First-principles data

We ran PBE0-D3(BJ)//ωB97X-D3(BJ) on the pre-reaction complex of the gas-phase protolysis RhF6 + H2O2 → Rh(OOH)F5 + HF (quartet) (remark: not checked against measurements) and found that its enthalpy at 298 K relative to the separated reactants is -224.1 kJ/mol.

We ran r²SCAN+rVV10 on Hf0.5Zr0.5O2 with the monoclinic P21/c structure and dual cation substitution by Ge (3.12%) and Ce (3.12%) (stress-free, one quasi-random Hf15Zr15GeCeO64 cell) and found that its mean static permittivity (at fixed strain) is 19.0, its lowest principal static permittivity (at fixed strain) is 15.9, its middle principal static permittivity (at fixed strain) is 19.5 and its highest principal static permittivity (at fixed strain) is 21.7.

We ran DD-PBE0 on HSE06 geometries on a pair made of silicon-site titanium and a silicon antisite on the nitrogen site in beta-Si3N4 (P63/m, No. 176) (charge 0, spin 1/2, on the N site with 3 Si at a mean 1.73 Å, about Cs symmetry, nucleus: Si with 3 N at 1.85 to 1.99 Å, part of the defect, 2.64 Å from the atom with the most spin) (remark: the isotropic part lacks core polarization) and found that its isotropic ²⁹Si hyperfine coupling a is 4.25 MHz and its axial ²⁹Si hyperfine coupling b (A∥ = a + 2b) is -1.94 MHz.

We ran HSE06 on an As dangling bond (backed by two Ga and one As) with S in place of the As near the interface of Al2O3 on As-terminated GaAs(001) (1.2 Å into the GaAs from interface 2, the lower As-terminated (001) face of GaAs against Al2O3) (remark: one site in one model; this method missed its lab check) and found that its isotropic As-75 hyperfine coupling of the atom with the most spin (charge state -1) is 270.1 MHz.

When W on Ga's site in GaAl3P4 (P-43m) (an ordered alloy, with the pure elements as reservoirs) is calculated with rev-vdW-DF2 with HSE06 band edges (remark: not checked against measurements), the formation energy with Fermi level in mid gap is 3.29 eV and the most stable charge with Fermi level in mid gap is 1 e.

When an O atom (bonded to 2 Ga and 2 Zn; 3.40 Å from the defect) at interstitial H (charge -1; as a hydroxyl; nearest metals Zn at 2.4 Å, Ga at 2.5 Å, Ga at 2.6 Å, Zn at 2.7 Å and Ga at 3.0 Å) in amorphous GaZnO_x (Ga/Zn = 1/1) is calculated with HSE06 on r²SCAN geometries (remark: such values missed their lab check; a learned potential made the glass; metals trap two of the electrons; includes a lasting rearrangement of the glass), the quadrupole coupling C_Q of ¹⁷O is 2.22 MHz.

We ran r²SCAN on F bound to the N vacancy in tetragonal Ti2CN (I41/amd, No. 141) (F next to 6 Ti, including the vacancy's formation, F taken from F2 gas, removed N referred to the pure element) (remark: not checked against measurements) and found that its solution energy (without zero-point energy) is -1.08 eV and its solution energy (with zero-point energy) is -1.06 eV.

When Ni(dmap)2 adsorbed on Al-terminated NiAl(100) (dmap: 1-dimethylamino-2-propoxide) is calculated with rev-vdW-DF2 (remark: a bond is so stretched that an adsorbate may be little more than its pieces), the shortest bond from adsorbate Ni to surface Al is 2.31 Å, the shortest bond from adsorbate Ni to surface Ni is 2.66 Å, the shortest bond from adsorbate O to surface Al is 1.79 Å, the shortest bond from adsorbate N to surface Al is 2.22 Å, the C-C bond length within the adsorbate is 1.53 Å and the longest C-O bond length within the adsorbate is 1.44 Å.

When the elementary step CH2CH(CH)O* + O* → CHCH(CH)O* + OH* on Ir(100) is calculated with RPBE//rev-vdW-DF2 (remark: not checked against measurements), the reaction energy (each species adsorbed separately) is -0.14 eV.

We ran G0W0@ωB97X-D3(BJ)//ωB97X-D3(BJ) on gaseous GeMeCl3 (name: trichloro(methyl)germane) (remark: not checked against measurements) and found that its binding energy of occupied level 7 (counted from the highest, with levels of like energy grouped) is 23.7 eV, its binding energy of occupied level 8 (counted from the highest, with levels of like energy grouped) is 25.0 eV and its binding energy of occupied level 9 (counted from the highest, with levels of like energy grouped) is 26.4 eV.

When monolayer SnSiS2 in the SnS structure, Si and S on top, Sn and S at the bottom (in a form with the polar displacement along the diagonal, on its own relaxed lattice) is calculated with r²SCAN (remark: not checked against measurements; the gap closes away from the polar form, so it's sensitive to the k-mesh), the energy relative to the polar form is 203.49 meV per 4-atom cell.

We ran RPBE//r²SCAN+rVV10 on the ligand transfer F* + AlCl(CH3)2 → Cl* + AlF(CH3)2, which hands Cl to a top Zr atom (originally bonded to 6 F) on amorphous ZrF4 (1.39 nm² cell) (remark: r2SCAN+rVV10 missed its lab check on barriers; a higher saddle may lie on the way; a lower path may exist; a more strongly bound state lies off this path; one site of one small amorphous model) and found that its overall barrier (largest rise from any state to a later one, desorption included) is 0.34 eV.

When the bond-breaking step CH3CH(CH3)OH* → CH3CH(CH3)O* + hydrogen adatom on molybdenum (110) with a preadsorbed N(CH3)2 density of 4.5 nm⁻² (1.12 nm² cell) is calculated with optB88-vdW//rev-vdW-DF2 (remark: the same calculation in rev-vdW-DF2 missed its lab check on clean surfaces' barriers; the layer rearranges into a higher form than its reference, and a lower one may exist), the activation barrier from the adsorbed reactant is 0.44 eV.

When interstitial argon in argutite (GeO2) (with the pure elements as reservoirs) is calculated with HSE06 (remark: a lower state may be missing; not checked against measurements), the formation energy with Fermi level at valence band top (charge 0) is 11.74 eV.

We ran PBEsol on the band of the rock of CH3 bonded to Si (the highest in wavenumber of 3 such; 3 modes per cell) at the reacting site after the step SiMe3(NMe2) → SiMe3* + NMe2* on GaAs(110), clean surface (1.4 nm² cell) (remark: not checked against measurements; the product may have lower forms) and found that its infrared intensity (per cell, field normal to the surface) is 48 km/mol.

We ran HSE06 on Ge on Si's site near the interface of SiO2 on Si3N4 (0.9 Å into the amorphous SiO2 from interface 2, at a site bonded to 1 N + 3 O) (remark: one site in one model; this method missed its lab check) and found that its isotropic Ge-73 hyperfine coupling of the atom with the most spin (charge state -1) is -796.1 MHz.

When MoCl5 adsorbed on bare wurtzite ZnO(10-10) (coverage 0.75 per nm², intact) is calculated with ωB97M-V//r²SCAN+rVV10 (remark: not checked against measurements; a bond of the surface opens), the adsorption energy (negative if bound) is -3.91 eV.

When N diffusion along the coincidence interface of Ir(111) with Ta-terminated WC-type TaN(0001) (matched at 16:13 surface cells, rotated by 13.9°, TaN strained by 2.7% and 2.7%) is calculated with RPBE (remark: the same calculation in r2SCAN missed its lab check; an idealized interface), the activation energy including any defect formation (along [-101]) is 1.64 eV, the activation energy including any defect formation (along [1-21]) is 1.64 eV, the activation energy in the easiest direction minus the bulk's is -0.36 eV and the activation energy in the easiest direction minus the bulk's, plus the segregation energy is -3.20 eV.

When Tc on Zr's site in monoclinic ZrO2 (P21/c) (charge -3, spin 1, about C1 symmetry, nucleus: Zr with 7 O at 2.13 to 2.30 Å and 1 Tc at 2.71 Å, 2.71 Å from the atom with the most spin) is calculated with PBEsol on HSE06 geometries (remark: not checked against measurements; this charge is never the stable one; the ground state is unsure), the quadrupole coupling eQVzz/h of ⁹¹Zr is 27.9 MHz.

When a single Al adatom at a close-packed step on vicinal Pt(100) is calculated with transition-state theory on PBEsol with r²SCAN+rVV10's prefactor (remark: the same calculation in r2SCAN+rVV10 missed its lab check on barriers), the rate per path of hopping along the step's foot (25 °C) is 0.41 s⁻¹, the rate per path of hopping along the step's foot (100 °C) is 190 s⁻¹, the rate per path of hopping along the step's foot (250 °C) is 200000 s⁻¹ and the rate per path of hopping along the step's foot (400 °C) is 9.7e+06 s⁻¹.

When MoCl5* on N(CH3)2-precovered Si-terminated t-MoSi2(112) (3.2 N(CH3)2 per nm²) (1.24 nm² cell) is calculated with RPBE//rev-vdW-DF2 (remark: the same calculation in rev-vdW-DF2 missed its lab check on clean surfaces), the adsorption energy (negative if bound) is 0.18 eV.

We ran r²SCAN with semicore states on an In atom (bonded to 5 O at 2.05 to 2.19 Å) in amorphous InGaO_x (In/Ga = 1/2) (defect-free, quenched sample 3) (remark: such values missed their lab check, which had only other elements; a learned potential made the glass) and found that its quadrupole coupling C_Q of ¹¹⁵In is 187 MHz.

When a single Y adatom on Hf(0001) is calculated with RPBE (remark: the same calculation in r2SCAN+rVV10 missed its lab check on barriers; the slab's magnetism may be an artefact), the hopping diffusion barrier in the easiest direction is 0.091 eV.

When the reaction NH3* → NH2* + H* on Al-terminated D023-ZrAl3(110) is calculated with rev-vdW-DF2 (remark: this method missed its lab check), the activation barrier from the adsorbed reactant is 1.04 eV and the energy of the transition state relative to the gas-phase reactant is 0.11 eV.